rev-vdW-DF2 gives IrO3* → IrO2* + O* on Ir(111) a Ir-O distance in the transition state (breaking bond) of 2.27 Å, a magnitude of the transition state's imaginary frequency (rigid slab) of 226 cm-1, a net Bader charge on the adsorbate in the transition state of -0.93 e and a zero-point correction to the forward barrier of -0.03 eV.
DFT-r2SCAN predicts that the 24 Zn atoms in a-In-Zn-O (cation ratio In:Zn = 2:1) (sample 2, generated by quenching, no defect introduced) (remark: not checked against measurements; a learned potential made the glass) has a mean initial-state Zn 1s binding-energy shift (of the 21 bonded to 4 O, relative to the mean of all) of 0.05 eV and a mean initial-state Zn 1s binding-energy shift (of the 3 bonded to 5 O, relative to the mean of all) of -0.38 eV.
DFT-r2SCAN predicts that an O atom (bonded to 2 In and 1 Zn; 3.90 Å from the defect) at an O vacancy holding one H (charge -1; as H on metal; the missing O was bonded to 2 In and 1 Ga; nearest metals Ga at 1.7 Å, In at 1.8 Å, In at 2.2 Å, Ga at 3.3 Å and Zn at 3.5 Å) in non-crystalline InGaZnO4 formed by cooling at 3 kelvin per picosecond (remark: such values missed their lab check; a learned potential made the glass; it may ionize in a larger cell; metals trap two of the electrons, and in HSE06 such forms are almost never as stable as charge +1) has a quadrupole coupling C_Q of ¹⁷O of 5.19 MHz and a field-gradient asymmetry η of 0.26.
ωB97X-D3(BJ) predicts that gaseous Mo(PF3)5⁺ (doublet, cation of: pentakis(trifluorophosphine)molybdenum) has a Hirshfeld charge on the Mo atom of 0.14 e, a least positive Hirshfeld charge on one trifluorophosphine ligand of 0.14 e, a most positive Hirshfeld charge on one trifluorophosphine ligand of 0.20 e, a Hirshfeld spin population on the Mo atom of 0.75, a lowest Hirshfeld spin population on one trifluorophosphine ligand of 0.02 and a highest Hirshfeld spin population on one trifluorophosphine ligand of 0.10.
DFT-r2SCAN gives an O atom (bonded to 3 Ga; 3.47 Å from the defect) at interstitial H (charge -1; as a hydroxyl; nearest metals Ga at 2.6 Å, Ga at 2.6 Å, Ga at 2.8 Å, Ga at 2.8 Å and Ga at 2.9 Å) in Ga2O3 (amorphous) (remark: not checked against measurements; a learned potential made the glass; metals trap two of the electrons, and in HSE06 such forms are almost never as stable as charge +1; without the cell's charged background, about 0.2 eV higher per unit of positive charge; with the core hole its sign may differ) an initial-state O 1s binding-energy shift (relative to its element's mean in the defect-free film) of 0.11 eV and an initial-state O 1s binding-energy shift (relative to the same atom without the defect) of -0.13 eV.
DD-r2SCAN predicts that H_i–H_i in monoclinic hafnium oxide (total magnetic moment 1 μB for q = +1 and 0 μB for q = 0, metastable configuration at q = 0) (remark: one charge is never the lowest (negative U)) has a mass-weighted displacement ΔQ between the charge states (+1/0) of 2.25 amu^½ Å and a largest displacement of an atom between the charge states (+1/0) of 0.12 Å.
LAK on r2SCAN geometries gives an O atom (bonded to 2 Ga and 1 Zn; to 1 In, 2 Ga and 1 Zn without the defect; 2.85 Å from the defect) at interstitial H (charge -1; as a hydroxyl; nearest metals Ga at 2.4 Å, Zn at 2.5 Å, In at 3.1 Å, Ga at 3.4 Å and Zn at 3.7 Å) in amorphous In-Ga-Zn oxide (In:Ga:Zn = 1:3:2) (remark: such values missed their lab check; a learned potential made the glass; it may ionize in a larger cell; metals trap two of the electrons, and in HSE06 such forms are almost never as stable as charge +1) a quadrupole coupling C_Q of ¹⁷O of 4.20 MHz.
RPBE predicts that the Ti adatom on Al-terminated Cmmm Al2Ti(001) (ideal cut, lowest-energy termination, with the a axis shorter than b) (remark: the same calculation in r2SCAN missed its lab check on pure metals' adatoms; its lowest form is Ti on Al's site plus Al adatom; uses lower magnetic states in which it wasn't relaxed; this ideal face wouldn't be stable in equilibrium) has a migration barrier (along [100]) of 1.10 eV, an activation energy of diffusion, formation plus migration (along [100], stoichiometric crystal at 300 °C) of 1.78 eV, a saddle-point energy relative to the unreconstructed defect (along [100]) of 0.19 eV, a migration barrier (across [100]) of 1.75 eV, an activation energy of diffusion, formation plus migration (across [100], stoichiometric crystal at 300 °C) of 2.43 eV and a saddle-point energy relative to the unreconstructed defect (across [100]) of 0.83 eV.
r2SCAN ΔSCF on r2SCAN+rVV10 geometries predicts that an O atom (bonded to C and Ni; one of 2 alike) of gaseous bis(1-dimethylamino-2-propoxo)nickel (Ni(dmap)2) (molecule in vacuo) (remark: its lab check passed, but lacked some of these elements) has a core-level O 1s binding energy (from the vacuum level, calibrated to one measured line) of 535.14 eV, a core-level O 1s binding-energy shift (relative to O bonded to 2 H in gaseous H2O) of -4.76 eV, an initial-state part of the O 1s shift (relative to O bonded to 2 H in gaseous H2O) of -1.98 eV and a final-state (screening) part of the O 1s shift (relative to O bonded to 2 H in gaseous H2O) of -2.78 eV.
ωB97M-V//PBE0-D3(BJ) gives the gas-phase reaction Ge(NEt2)2 → Ge(NEt2) + NEt2 (remark: not checked against measurements) a bond dissociation enthalpy at 298 K of 274.3 kJ/mol, a Gibbs energy of reaction at 298 K and 1 bar of 215 kJ/mol, a Gibbs energy of reaction at 500 K and 1 bar of 173 kJ/mol and a Gibbs energy of reaction at 700 K and 1 bar of 132 kJ/mol.
DFT-PBEsol gives tetragonal lutetium nickel borocarbide (space group I4/mmm) (structure optimized with r2SCAN) a mean Fermi velocity of 4.35 ×10⁵ m/s.
PBE0-D3(BJ) on r2SCAN+rVV10 geometries gives one He atom in amorphous phase of Si3N4 (remark: not checked against measurements; a learned potential made the glass) a solution energy at the lowest site (from the free gas, negative if bound, median over 5 cells) of 0.10 eV.
r2SCAN-D4//PBE0-D3(BJ) gives the gas-phase reaction PMe2(NEt2) → PMe2 + NEt2 (remark: not checked against measurements) a bond dissociation enthalpy at 298 K of 252.5 kJ/mol.
rev-vdW-DF2 predicts that HCN_ads → CN_ads + H_ads on aluminum-terminated RuAl(100) (remark: this method missed its lab check; the saddle has no imaginary mode on a rigid slab) has an activation barrier from the adsorbed reactant of 1.05 eV and an energy of the transition state relative to the gas-phase reactant of -0.49 eV.
BEEF-vdW + harmonic transition-state theory on rescaled rev-vdW-DF2 geometries and vibrations gives outward diffusive transport of O at the mixed Al–Co termination of CoAl(110) (1.5 O atoms/nm², from the lowest-energy site at a depth of 2.15–4.3 Å to the lowest-energy site within 2.15 Å below the surface) (remark: not checked against measurements; almost no barrier, so only a formal rate) a log10 of the rate constant in s⁻¹ (200 °C) of 12.9, a log10 of the rate constant in s⁻¹ (300 °C) of 12.9 and a log10 of the rate constant in s⁻¹ (400 °C) of 12.9.
optB88-vdW//r2SCAN+rVV10 gives the reaction RuEt(CO)2* + H2 → RuH(CO)2* + C2H6 on methylated amorphous SiO2 (a model of SiOCH), with 2.8 Si-CH3 and 1.4 OH per nm², carrying the product of O-H* + RuCpEt(CO)2 → O-RuEt(CO)2* + CpH (1.45 nm² surface unit cell) (remark: not checked against measurements; one patch of a glass that a learned potential made; the adsorbed molecule has a nearly broken bond; the slab may have a lower form) an activation barrier (from the adsorbed state) of 0.05 eV.
LAK on r2SCAN geometries predicts that an O atom (neighbours Ga at 1.85 Å (which has 4 O), Ga at 1.87 Å (4 O), Zn at 1.94 Å (4 O); 5.59 Å from the defect) at an O vacancy holding one H (charge 0; as H on metal; the missing O was bonded to 2 Ga and 2 Zn; nearest metals Zn at 1.7 Å, Ga at 2.1 Å, Zn at 2.4 Å, Ga at 2.5 Å and Ga at 3.5 Å) in a-Ga-Zn-O (cation ratio Ga:Zn = 2:1) (remark: not checked against measurements; a learned potential made the glass; this form is never the stable one in HSE06) has an isotropic ¹⁷O hyperfine coupling of -104 MHz, a principal ¹⁷O hyperfine value (smallest in size) of -94.0 MHz, a principal ¹⁷O hyperfine value (middle in size) of -94.0 MHz and a principal ¹⁷O hyperfine value (largest in size) of -125 MHz.
DFT-r2SCAN gives polar orthorhombic (Pca21) HfO2 with Ba on 3.12% of the cation sites and compensating vacancies on 1.56% of the O sites ((111) film at 0% biaxial strain, one quasi-random Hf31BaO63 cell, lowest unconstrained path found for polarization reversal in 32 formula units) (remark: not checked against measurements) a switching barrier of 50.5 meV per formula unit.
r2SCAN+rVV10//rev-vdW-DF2 gives the reaction RuCp2(g) + 20 N2O(g) → Ru(s) + 10 CO2(g) + 5 H2(g) + 20 N2(g) (remark: this method missed its lab check, putting depositions too far uphill) an electronic reaction energy of -48.06 eV, a reaction free energy with each gas at 1 bar (200 °C) of -59.27 eV, a reaction free energy with each gas at 1 bar (300 °C) of -61.26 eV and a reaction free energy with each gas at 1 bar (400 °C) of -63.29 eV.
r2SCAN on r2SCAN+rVV10 geometries predicts that a surface Ni atom (bonded to 6 Al and 4 Ni, and to Hf of the adsorbate; 0.2 Å below the adsorbate-free surface's top heavy atom) beside intact adsorbed HfCl4 on bare (110) face of NiAl (coverage 1.08 × 10¹⁴ cm⁻²) has a Bader charge of Ni (ground state) of -2.20 e and a Bader charge of Ni (with the core hole, counting its charge) of -1.52 e.
r2SCAN+rVV10 gives 4-layer MoSe2 with AbA BcB AbA BcB stacking (stacking sequence read from the bottom up, capital letters denote anions) a lattice constant (fixed at the lone layer's) of 3.302 Å, an electrostatic potential step (vacuum above minus below) of -48.3 mV and an out-of-plane 2D polarization (positive upward) of -0.428 pC/m.
r2SCAN+rVV10//rev-vdW-DF2 gives an adlayer of atomic Si on Ni(111) (0.85 nm² cell) (remark: not checked against measurements; lies above a mixture of thinner and denser layers in rev-vdW-DF2) a mean formation energy per adsorbate (4.7 per nm², against SiH4(g) and H2(g)) of -0.81 eV, a mean formation energy per adsorbate (7.1 per nm², against SiH4(g) and H2(g)) of -0.85 eV and a mean formation energy per adsorbate (9.4 per nm², against SiH4(g) and H2(g)) of -0.92 eV.
harmonic transition-state theory on optB88-vdW//rev-vdW-DF2 predicts that the reaction SiHI2* → SiHI* + I* on Si-terminated C54-TiSi2(111) (remark: the same calculation in rev-vdW-DF2 missed its lab check on barriers) has a log10 of the forward rate constant in s⁻¹ (200 °C) of 11.7, a log10 of the forward rate constant in s⁻¹ (300 °C) of 11.8, a log10 of the forward rate constant in s⁻¹ (400 °C) of 11.9 and a log10 of the backward rate constant in s⁻¹ (300 °C, per site at unit coverages) of 9.8.
DFT-r2SCAN gives a vacancy of Si next to interstitial H in zinc-blende SiGe (space group F-43m) (an ordered alloy, charge -3) (remark: such values missed their lab check; one k-point can split like atoms by about 0.3 eV; the frozen core may make Si's shifts 10 to 20% too large) an initial-state Si 2p binding-energy shift from the perfect crystal (one atom 3.5 Å from the defect's centre) of -0.67 eV, an initial-state Si 2p binding-energy shift from the perfect crystal (mean over 2 atoms 3.6 Å from the defect's centre) of -0.67 eV, an initial-state Si 2p binding-energy shift from the perfect crystal (mean over 2 atoms 3.8 Å from the defect's centre) of -0.88 eV, an initial-state Si 2p binding-energy shift from the perfect crystal (mean over 4 atoms 3.9 Å from the defect's centre) of -0.88 eV, an initial-state Si 2p binding-energy shift from the perfect crystal (one atom 4.2 Å from the defect's centre) of -0.90 eV and an initial-state Si 2p binding-energy shift from the perfect crystal (mean over 2 atoms 4.3 Å from the defect's centre) of -0.90 eV.
r2SCAN+rVV10 predicts that the reaction HF(g) → F(surface) + 1/2 H2(g) on initially bare CoSi2(111), ending in a Si-Co-Si trilayer, after adsorbing 0.9 F per nm² (surface unit cell of 1.10 nm²) (remark: not checked against measurements) has a mean reaction energy (from zero up to this coverage) of -1.27 eV.
HISS gives interstitial oxygen in amorphous indium gallium zinc oxide (In:Ga:Zn = 4:1:1) (site whose q = 0 relaxed structure is a peroxide, In–O distances 2.10 and 2.37 Å to one O and 2.23 and 2.28 Å to its partner, n-type limit with EF at the CBM, ½O2 reservoir) (remark: a learned potential made the glass; not checked against measurements, and a related check on crystals missed; a single hole may be bound too weakly; one site in one model; a lower form of another sort isn't counted) a formation energy (charge -1) of -0.32 eV.
DFT-r2SCAN gives F_S in 2H-molybdenum disulfide (space group P63/mmc) (2H polytype, at the measured lattice, charge -1, atom: Mo with 5 S at 2.34 to 2.40 Å and 1 F at 2.88 Å, 2.9 Å from the defect) a Bader charge of Mo (ground state) of 1.17 e and a change in the Bader charge of Mo (from the perfect crystal) of -0.09 e.
r2SCAN+rVV10 predicts that one Cs atom on ideal, vacancy-free freestanding monolayer graphene (remark: not checked against measurements) has a barrier to pass through the sheet from where it lands of 19.30 eV.
r2SCAN+rVV10 predicts that the reaction MoCl5 → MoCl4* + Cl* at a full inhibitor layer of acetic acid (bound by AcOH + OH* → C2H3O2* + H2O; 4.5 per nm²) on hydroxylated monoclinic ZrO2(-111), with 4.5 bridging OH per nm² (1.33 nm² cell) (remark: an unconfirmed saddle; other bonds change too) has a Bader charge of the reacting Zr atom at the transition state of 2.67 e, a Bader charge of the reacting O atom at the transition state of -1.31 e, a Bader charge of the reacting Mo atom at the transition state of 2.17 e and a Bader charge of the reacting Cl atom at the transition state of -0.47 e.
vdW-DF2 predicts that SiH4 on O-precovered Pt(111) (quarter monolayer, fcc hollows, 2×2 periodicity) (coverage 0.94 per nm², reacted: split into SiH (on O and Pt) and 3 × H (on Pt), 3 Si-H bonds opened) (remark: not checked against measurements; other products may be lower) has a reactive adsorption energy from the gas (negative if exothermic) of -2.17 eV.
DFT-r2SCAN gives N on Ga's site in wurtzite GaN (space group P63mc) (net spin 0 μB at charge 0 and 1 μB at charge -1, in a metastable form at charge 0) (remark: such values missed their lab check) an emission width at 0 K (hole capture at charge -1) of 0.40 eV.
ωB97M(2) with measured sublimation enthalpies predicts that the reaction Mo(acac)3(g) + 9 HCOOH(g) → Mo(s) + 24 CO(g) + 39/2 H2(g) (acac: acetylacetonate) (remark: the same calculation in ωB97M-V missed its lab check) has a reaction enthalpy at 298 K of 20.66 eV.